Relaxed structures from a DFT study of the aqueous equilibrium [Ba(C4H4O6)(H2O)6] ⇌ [Ba(C4H4O6)(OH)(H2O)5]⁻ + H⁺; ligand, in any protonation state: L-tartrate

They can include metastable forms and fragments. Learned potentials proposed many of the starting structures.

A dissolved species (1 Ba, 4 C, 22 H and 15 O atoms, singlet), relaxed in B3LYP-D4 in a continuum of water:
42
pbc="F F F"
Ba -0.212 -1.244 0.934
O -0.166 1.578 0.932
C 0.838 2.255 0.574
O 1.992 2.158 1.062
C 0.628 3.253 -0.58
O -0.746 3.396 -0.889
C 1.433 2.82 -1.813
O 1.005 1.541 -2.275
C 1.32 3.833 -2.978
O 1.609 5.029 -2.743
O 0.964 3.343 -4.085
H 1.03 4.226 -0.255
H 2.497 2.773 -1.524
O -2.713 -2.863 0.693
O 1.858 -0.706 -0.947
O 1.785 -3.241 0.778
O -0.786 -3.611 2.549
O -1.297 -0.56 3.53
O -1.166 -0.086 -1.605
O -2.666 0.486 1.356
O 1.993 -0.21 2.399
O -0.999 -2.814 -1.477
H -1.197 2.648 -0.456
H 0.882 1.67 -3.243
H -2.479 -3.082 -0.23
H -3.637 -2.572 0.674
H 2.748 -0.582 -0.586
H 1.683 0.102 -1.48
H 1.696 -4.159 1.074
H 2.415 -3.272 0.042
H -1.627 -3.735 2.067
H -0.301 -4.441 2.433
H -2.101 -0.158 3.149
H -1.615 -1.268 4.11
H -0.513 0.608 -1.848
H -2.025 0.361 -1.584
H -3.462 0.575 0.81
H -2.096 1.242 1.12
H 2.86 -0.634 2.311
H 2.095 0.687 1.983
H -0.458 -3.389 -2.038
H -1.065 -1.957 -1.944

A dissolved species (1 Ba, 4 C, 16 H and 12 O atoms, singlet), relaxed in B3LYP-D4 in a continuum of water:
33
pbc="F F F"
Ba -0.719 0.635 0.326
O -1.183 -0.229 -2.264
C -0.388 -1.064 -2.782
O -0.188 -1.231 -4.008
C 0.458 -1.928 -1.818
O -0.208 -1.996 -0.557
C 1.854 -1.301 -1.673
O 1.714 0.042 -1.215
C 2.765 -2.113 -0.721
O 3.233 -1.487 0.276
O 2.981 -3.309 -1.015
H 0.568 -2.932 -2.252
H 2.335 -1.315 -2.667
O 1.146 2.725 0.709
O -3.492 0.097 0.448
O -1.761 2.394 2.286
O -1.828 2.77 -1.142
O 1.418 -0.382 2.021
O -1.198 -1.235 2.465
H 0.162 -2.719 -0.028
H 2.442 0.178 -0.579
H 2.094 2.551 0.601
H 1.008 3.596 0.305
H -4.064 0.255 -0.319
H -3.787 -0.757 0.801
H -2.584 2.205 2.762
H -1.21 2.874 2.925
H -1.754 2.823 -2.107
H -1.905 3.689 -0.845
H 1.894 0.192 2.64
H 2.115 -0.784 1.446
H -0.248 -1.202 2.694
H -1.668 -1.039 3.289

A dissolved species (1 Ba, 4 C, 18 H and 13 O atoms, singlet), relaxed in B3LYP-D4 in a continuum of water:
36
pbc="F F F"
Ba 0.049 0.937 -0.159
O 0.573 -3.579 0.337
C -0.605 -3.552 0.803
O -1.051 -4.252 1.737
C -1.581 -2.559 0.127
O -0.923 -1.855 -0.924
C -2.165 -1.546 1.126
O -1.136 -0.778 1.749
C -3.12 -0.584 0.382
O -2.676 0.562 0.089
O -4.254 -1.033 0.094
H -2.418 -3.153 -0.279
H -2.745 -2.098 1.88
O -1.098 0.266 -2.73
O -0.651 3.141 1.489
O -0.224 3.198 -1.818
O 1.972 -1.214 0.304
O 2.694 2.325 0
O 1.464 1.424 2.374
O 2.351 0.326 -1.917
H -0.109 -2.362 -1.109
H -0.658 -1.327 2.39
H -0.566 0.192 -3.536
H -1.266 -0.654 -2.45
H -0.661 4.079 1.245
H 0.02 3.062 2.189
H -0.316 3.122 -2.78
H 0.204 4.056 -1.674
H 2.591 -1.184 1.048
H 1.528 -2.095 0.355
H 2.973 1.837 -0.799
H 2.81 3.263 -0.214
H 1.768 0.737 2.986
H 2.261 1.719 1.896
H 2.502 -0.475 -1.373
H 2.462 0.055 -2.84

A dissolved species (1 Ba, 4 C, 14 H and 11 O atoms, singlet), relaxed in B3LYP-D4 in a continuum of water:
30
pbc="F F F"
Ba 0.279 1.048 -0.156
O -0.203 -4.321 1.018
C -0.104 -3.439 0.138
O 0.831 -3.322 -0.709
C -1.239 -2.39 0.051
O -0.979 -1.454 -0.993
C -1.429 -1.626 1.371
O -0.23 -0.949 1.75
C -2.554 -0.578 1.195
O -2.202 0.611 0.944
O -3.731 -0.998 1.275
H -2.173 -2.942 -0.158
H -1.733 -2.34 2.15
O -0.241 1.046 -2.897
O -0.868 3.59 -0.082
O 2.28 2.815 -1.025
O 2.212 -0.92 -0.653
O 1.624 1.69 2.208
H -0.32 -1.885 -1.569
H 0.413 -1.586 2.097
H -0.078 1.757 -3.536
H -0.863 0.447 -3.339
H -1.777 3.793 0.186
H -0.488 4.439 -0.354
H 3.208 2.607 -1.213
H 2.211 3.777 -1.131
H 2.903 -0.904 -1.331
H 1.797 -1.814 -0.715
H 1.372 1.328 3.071
H 2.082 2.522 2.407

A dissolved species with 12 outer waters (1 Ba, 4 C, 40 H and 24 O atoms, singlet), relaxed in B3LYP-D4 in a continuum of water:
69
pbc="F F F"
Ba -0.542 0.168 -0.007
O -1.063 -1.068 -2.523
C -0.049 -1.539 -3.135
O 0.061 -1.663 -4.37
C 1.16 -1.943 -2.261
O 0.729 -2.148 -0.929
C 2.217 -0.82 -2.34
O 1.596 0.361 -1.853
C 3.485 -1.226 -1.561
O 3.719 -0.664 -0.438
O 4.196 -2.11 -2.077
H 1.598 -2.861 -2.682
H 2.509 -0.698 -3.395
O 1.013 2.447 0.766
O -3.438 -0.251 -0.08
O -1.868 1.653 2.092
O -1.634 2.174 -1.669
O 1.843 -0.379 1.547
O -1.362 -1.915 1.766
H 1.345 -2.748 -0.431
H 2.179 1.126 -1.966
H 1.944 2.379 0.445
H 0.697 3.348 0.522
H -3.941 0.453 -0.517
H -3.537 -1.051 -0.663
H -2.507 1.05 2.526
H -1.174 1.878 2.755
H -2.215 1.766 -2.354
H -2.182 2.769 -1.117
H 2.132 0.401 2.045
H 2.522 -0.504 0.839
H -0.62 -2.196 2.351
H -2.089 -1.589 2.335
O -3.321 -2.436 -1.675
H -2.52 -2.065 -2.105
H -2.963 -3.088 -1.025
O -2.165 -4.045 0.244
H -1.885 -3.313 0.848
H -2.777 -4.584 0.766
O -3.587 -0.466 2.634
H -4.44 -0.617 3.068
H -3.766 -0.437 1.662
O 2.202 -3.803 0.605
H 1.76 -3.57 1.449
H 3.125 -3.483 0.74
O -2.83 0.661 -3.619
H -2.214 -0.059 -3.321
H -3.719 0.32 -3.44
O 4.727 -2.682 1.102
H 4.708 -2.404 2.03
H 4.488 -1.872 0.587
O 0.517 3.759 -2.466
H 0.49 4.32 -1.668
H -0.227 3.137 -2.301
O 3.573 2.08 -0.176
H 4.308 2.373 0.382
H 3.676 1.102 -0.255
O -2.58 3.714 0.447
H -3.407 4.161 0.681
H -2.437 3.014 1.132
O -0.118 4.877 0.109
H -1.053 4.599 0.266
H 0.039 5.633 0.693
O 0.478 2.205 3.428
H 0.597 3.051 3.885
H 0.81 2.356 2.507
O 1.033 -2.597 2.863
H 1.323 -2.681 3.784
H 1.435 -1.759 2.518

A dissolved species with 12 outer waters (1 Ba, 4 C, 38 H and 23 O atoms, singlet), relaxed in B3LYP-D4 in a continuum of water:
66
pbc="F F F"
Ba 0.093 0.671 0.634
O -1.254 -4.786 -0.454
C -0.871 -3.624 -0.733
O 0.199 -3.346 -1.35
C -1.775 -2.47 -0.26
O -1.444 -1.211 -0.812
C -1.688 -2.308 1.276
O -0.396 -1.885 1.675
C -2.723 -1.241 1.702
O -2.285 -0.064 1.892
O -3.917 -1.598 1.785
H -2.81 -2.752 -0.513
H -1.959 -3.263 1.747
O -1.374 1.885 -1.509
O -0.701 3.262 1.483
O 1.78 2.045 -1.334
O 1.744 -1.194 -0.81
O 2.705 0.939 1.938
H -1.378 -1.22 -1.787
H 0.263 -2.628 1.69
H -0.982 2.766 -1.684
H -2.332 2.048 -1.306
H -1.534 3.571 1.095
H -0.033 3.941 1.23
H 1.91 1.441 -2.1
H 1.271 2.812 -1.679
H 1.946 -0.826 -1.696
H 1.151 -1.97 -0.99
H 3.166 1.686 1.498
H 3.196 0.114 1.72
O 3.418 3.179 0.46
H 4.296 3.461 0.164
H 2.986 2.746 -0.322
O -3.943 2.03 1.858
H -3.348 1.232 1.936
H -3.447 2.754 2.268
O -0.899 -0.108 -3.307
H -1.442 -0.056 -4.107
H -1.133 0.689 -2.764
O 1.657 -3.629 1.881
H 2.362 -2.953 1.771
H 1.792 -4.224 1.108
O 1.819 0.088 -3.261
H 0.852 -0.008 -3.454
H 2.287 -0.014 -4.102
O 2.072 -5.108 -0.47
H 1.425 -4.515 -0.932
H 2.941 -4.845 -0.808
O 3.499 -1.595 1.179
H 4.384 -1.88 0.908
H 2.973 -1.495 0.342
O 0.521 0.933 3.564
H 1.46 1.05 3.308
H 0.261 1.769 3.977
O -3.985 2.248 -0.857
H -4.008 2.229 0.136
H -4.328 3.119 -1.103
O 0.139 4.232 -1.8
H 0.248 4.863 -2.526
H 0.509 4.665 -0.996
O 1.295 4.942 0.598
H 2.142 4.433 0.621
H 1.489 5.813 0.975
O -3.655 -5.392 0.704
H -3.82 -6.301 0.415
H -2.791 -5.149 0.286

A dissolved species with 12 outer waters (1 Ba, 4 C, 42 H and 25 O atoms, singlet), relaxed in B3LYP-D4 in a continuum of water:
72
pbc="F F F"
Ba 0.314 0.351 -0.272
O -0.402 -3.873 0.742
C -1.51 -3.529 1.249
O -2.08 -4.099 2.21
C -2.234 -2.307 0.654
O -1.631 -1.822 -0.537
C -2.238 -1.137 1.662
O -0.918 -0.73 1.97
C -3.004 0.044 1.027
O -2.308 0.947 0.476
O -4.256 0.003 1.067
H -3.279 -2.607 0.469
H -2.777 -1.459 2.565
O -0.353 -0.243 -2.962
O 0.753 2.72 1.383
O 0.577 2.898 -1.664
O 1.364 -2.299 -0.521
O 3.026 3.078 -0.265
O 2.393 0.007 1.597
O 2.898 0.651 -1.536
H -1.44 -2.561 -1.133
H -0.544 -1.233 2.745
H -0.165 0.42 -3.642
H 0.175 -1.039 -3.214
H 0.133 3.417 1.082
H 1.624 2.988 1.02
H 0.501 2.887 -2.646
H 1.483 3.192 -1.446
H 2.211 -2.494 -0.093
H 0.694 -2.883 -0.073
H 3.232 2.212 -0.688
H 3.85 3.586 -0.267
H 2.579 -0.872 2.001
H 3.26 0.394 1.409
H 3.549 -0.061 -1.449
H 2.813 0.824 -2.509
O -3.101 2.932 -1.143
H -2.505 3.639 -0.814
H -2.866 2.158 -0.564
O 1.142 -2.529 -3.243
H 1.323 -2.528 -2.271
H 2.003 -2.38 -3.661
O 0.26 -1.912 4.053
H -0.011 -2.847 4.208
H 1.18 -1.995 3.716
O -5.616 2.174 0.012
H -5.153 1.389 0.396
H -4.89 2.649 -0.439
O -0.984 4.442 -0.099
H -0.82 5.393 -0.184
H -0.416 4.006 -0.786
O 2.509 1.165 -4.18
H 1.667 1.659 -4.28
H 3.184 1.735 -4.577
O 2.749 -2.412 2.856
H 2.462 -3.319 2.576
H 3.52 -2.539 3.429
O -0.352 -4.646 4.255
H 0.45 -4.896 3.753
H -1.033 -4.562 3.544
O 0.076 2.616 -4.341
H -0.904 2.527 -4.176
H 0.176 3.371 -4.939
O 1.646 -4.812 2.219
H 2.109 -5.536 1.772
H 0.878 -4.573 1.636
O -2.521 2.281 -3.72
H -2.727 2.537 -2.782
H -3.157 2.769 -4.263
O 0.431 1.846 3.989
H 0.571 2.197 3.079
H 0.432 2.63 4.556

A dissolved species (1 Ba, 4 C, 17 H and 13 O atoms, charge -1, singlet), relaxed in B3LYP-D4 in a continuum of water:
35
pbc="F F F"
Ba -0.6 -0.514 -0.638
O 3.293 -0.28 0.704
C 2.812 0.886 0.764
O 3.209 1.87 0.093
C 1.654 1.112 1.775
O 0.855 -0.069 1.818
C 0.799 2.344 1.474
O 0.119 2.162 0.235
C -0.2 2.653 2.616
O -1.419 2.757 2.289
O 0.273 2.806 3.764
H 2.143 1.276 2.75
H 1.474 3.214 1.411
O -0.282 -1.883 -3.245
O -2.121 -0.114 -2.87
O 1.685 -2.244 -0.221
O 1.503 0.732 -2.116
O -2.558 0.646 0.977
O -0.739 -2.857 0.995
O -3.252 -1.754 -1.232
H -2.511 0.51 -3.496
H 0.184 -3.08 0.762
H -3.279 -2.645 -1.61
H 2.146 1.251 -1.597
H 2.135 -2.651 -0.977
H -2.213 1.399 1.517
H -0.662 -2.761 -3.396
H -0.727 2.637 0.326
H -1.257 -3.65 0.793
H -1.051 -1.231 -3.341
H 2.043 0.191 -2.712
H 2.338 -1.609 0.17
H -3.18 0.17 1.547
H -3.017 -1.141 -2.001
H 0.405 -0.134 2.674

A dissolved species (1 Ba, 4 C, 15 H and 12 O atoms, charge -1, singlet), relaxed in B3LYP-D4 in a continuum of water:
32
pbc="F F F"
Ba -0.54 0.159 -1.456
O -0.72 0.024 1.423
C 0.191 0.507 2.153
O 0.476 1.728 2.258
C 1.052 -0.48 2.958
O 1.514 0.121 4.157
C 2.266 -1.006 2.137
O 2.896 -2.061 2.845
C 1.857 -1.46 0.727
O 1.775 -0.578 -0.168
O 1.603 -2.687 0.577
H 0.433 -1.346 3.232
H 2.987 -0.181 2.044
O -2.74 1.289 0.097
O 0.387 2.606 -0.344
O -2.928 -1.015 -2.357
O -0.233 -2.651 -1.435
O -1.474 2.289 -3.362
O 0.515 0.733 -3.802
H 1.651 1.064 3.957
H 2.504 -2.886 2.507
H -2.807 2.254 0.163
H -2.143 1.02 0.833
H 0.377 2.462 0.633
H -0.137 3.407 -0.492
H -3.737 -0.496 -2.487
H -2.974 -1.719 -3.023
H -0.968 -3.248 -1.229
H 0.45 -2.816 -0.735
H -2.206 2.086 -3.962
H -0.668 1.771 -3.719
H 1.343 1.109 -4.131

A dissolved species (1 Ba, 4 C, 13 H and 11 O atoms, charge -1, singlet), relaxed in B3LYP-D4 in a continuum of water:
29
pbc="F F F"
Ba 1.261 0.847 -0.107
O -1.244 0.101 -1.23
C -1.554 -1.112 -1.093
O -0.976 -2.09 -1.644
C -2.673 -1.438 -0.089
O -3.381 -0.275 0.276
C -2.047 -2.143 1.157
O -1.49 -3.39 0.791
C -1.021 -1.198 1.816
O 0.156 -1.204 1.353
O -1.436 -0.426 2.721
H -3.367 -2.16 -0.549
H -2.86 -2.337 1.871
O -0.252 1.914 1.999
O 0.632 3.361 -1.105
O 1.632 -1.36 -1.809
O 3.682 1.064 0.853
O 3.662 1.68 -1.641
H -2.822 0.478 0.001
H -1.028 -3.271 -0.063
H 0.101 2.464 2.714
H -0.677 1.134 2.44
H -0.223 3.809 -1.007
H 1.056 3.789 -1.865
H 1.979 -1.271 -2.709
H 0.709 -1.71 -1.911
H 4.432 0.632 1.283
H 3.899 1.492 -0.667
H 3.852 2.618 -1.784

A dissolved species (1 Ba, 4 C, 11 H and 10 O atoms, charge -1, singlet), relaxed in B3LYP-D4 in a continuum of water:
26
pbc="F F F"
Ba 1.139 -0.488 -0.292
O -1.794 2.477 1.199
C -2.665 1.676 0.747
O -3.752 1.984 0.213
C -2.35 0.166 0.892
O -1.082 -0.027 1.519
C -2.354 -0.56 -0.463
O -1.401 0.015 -1.361
C -1.99 -2.047 -0.247
O -0.78 -2.377 -0.434
O -2.907 -2.804 0.137
H -3.15 -0.274 1.512
H -3.366 -0.504 -0.887
O 3.705 -1.509 -0.617
O 2.761 -0.157 -2.597
O 0.734 2.198 0.118
O 3.022 -0.893 1.794
H -0.89 0.806 1.988
H -1.737 0.86 -1.7
H 3.977 -2.422 -0.787
H 3.344 -0.694 -1.962
H 3.267 0.635 -2.832
H 1.325 2.927 0.354
H -0.14 2.403 0.532
H 3.565 -0.209 2.214
H 3.518 -1.182 0.957

A dissolved species with 12 outer waters (1 Ba, 4 C, 39 H and 24 O atoms, charge -1, singlet), relaxed in B3LYP-D4 in a continuum of water:
68
pbc="F F F"
Ba -0.18 0.797 -0.706
O 0.371 0.713 2.044
C 1.477 1.08 2.527
O 1.942 2.249 2.476
C 2.336 0.016 3.23
O 3.238 0.641 4.13
C 3.111 -0.906 2.237
O 3.553 -2.082 2.894
C 2.326 -1.21 0.945
O 2.291 -0.31 0.074
O 1.755 -2.341 0.835
H 1.662 -0.627 3.815
H 4.015 -0.36 1.932
O -2.557 1.382 0.692
O 1.594 2.974 -0.226
O -2.47 -0.149 -2.206
O -0.123 -2.011 -1.076
O -1.421 3.181 -2.12
O 0.302 1.597 -3.238
H 3.39 1.539 3.781
H 2.781 -2.594 3.202
H -3.282 1.739 0.157
H -2.907 0.53 1.066
H 1.822 2.86 0.721
H 1.036 3.782 -0.254
H -3.112 0.582 -2.337
H -2.055 -0.264 -3.098
H -0.996 -2.399 -0.851
H 0.534 -2.302 -0.394
H -2.316 2.925 -2.426
H -0.76 2.698 -2.718
H 1.109 1.948 -3.637
O -0.43 4.897 -0.309
H -0.335 5.793 -0.664
H -0.887 4.365 -1.011
O 0.88 -3.365 3.176
H 1.13 -3.137 2.247
H 0.715 -4.32 3.177
O -3.286 -1.059 1.653
H -2.491 -1.254 2.21
H -3.18 -1.61 0.845
O -0.198 4.183 2.447
H 0.523 3.521 2.437
H -0.315 4.434 1.508
O -2.857 -2.386 -0.757
H -2.867 -1.607 -1.372
H -3.444 -3.049 -1.148
O -1.055 -1.315 3.208
H -0.494 -0.615 2.794
H -0.478 -2.108 3.24
O -3.213 1.146 -5.508
H -3.867 0.539 -5.887
H -2.451 0.574 -5.244
O 5.344 -1.124 4.844
H 4.77 -0.334 4.781
H 4.888 -1.713 4.209
O -3.855 2.108 -3.032
H -3.739 1.824 -3.975
H -4.77 2.413 -2.949
O 0.362 -2.466 -3.74
H 0.211 -2.365 -2.767
H -0.007 -3.334 -3.963
O 3.263 -4.693 0.616
H 2.933 -5.092 -0.203
H 2.757 -3.857 0.702
O -1.026 -0.176 -4.539
H -0.563 -1.032 -4.402
H -0.432 0.534 -4.094

A dissolved species with 12 outer waters (1 Ba, 4 C, 41 H and 25 O atoms, charge -1, singlet), relaxed in B3LYP-D4 in a continuum of water:
71
pbc="F F F"
Ba -0.075 0.061 0.048
O 0.379 -0.093 2.769
C 1.397 0.404 3.321
O 1.701 1.627 3.35
C 2.379 -0.567 3.998
O 3.083 0.074 5.048
C 3.391 -1.178 2.987
O 4.05 -2.285 3.586
C 2.729 -1.596 1.666
O 2.508 -0.687 0.817
O 2.43 -2.81 1.535
H 1.803 -1.398 4.431
H 4.149 -0.411 2.77
O -2.628 0.385 1.202
O 0.238 2.603 1.278
O -2.15 -1.242 -1.596
O 0.505 -2.681 -0.389
O -1.439 2.214 -1.663
O -0.319 0.071 -2.969
H 3.16 1.01 4.79
H 3.569 -3.081 3.291
H -3.262 0.538 0.463
H -2.619 1.218 1.731
H 0.862 2.44 2.03
H 0.608 3.287 0.69
H -2.946 -0.676 -1.47
H -1.552 -0.783 -2.261
H -0.283 -3.241 -0.23
H 1.193 -2.908 0.286
H -2.362 2.347 -1.962
H -1.069 1.612 -2.342
H 0.221 -0.692 -3.243
O 1.677 1.421 -1.845
H 1.449 2.371 -1.76
H 1.005 1.019 -2.47
O 1.308 -2.431 -3.036
H 1.03 -2.598 -2.105
H 0.91 -3.151 -3.546
O -3.81 -2.143 1.589
H -3.241 -2.703 1.015
H -3.366 -1.266 1.592
O 4.373 1.254 -2.079
H 4.684 1.991 -2.625
H 3.384 1.307 -2.112
O -2.213 2.788 2.497
H -2.747 3.508 2.128
H -1.335 2.862 2.05
O 6.706 -2.457 2.797
H 5.77 -2.415 3.098
H 7.216 -2.606 3.606
O 0.618 3.947 -1.186
H 0.654 4.783 -1.674
H -0.243 3.527 -1.423
O -2.152 -3.535 -0.226
H -2.539 -4.287 -0.698
H -2.202 -2.765 -0.853
O -2.231 0.606 -4.694
H -1.859 1.107 -5.434
H -1.445 0.389 -4.091
O -4.276 0.38 -0.959
H -4.41 0.969 -1.732
H -5.063 -0.19 -0.814
O -6.011 -1.517 0.028
H -5.254 -1.811 0.595
H -6.208 -2.275 -0.543
O 4.034 1.633 0.727
H 4.276 1.593 -0.221
H 3.473 0.834 0.85
O -3.887 2.041 -3.082
H -4.388 2.708 -3.572
H -3.339 1.552 -3.754
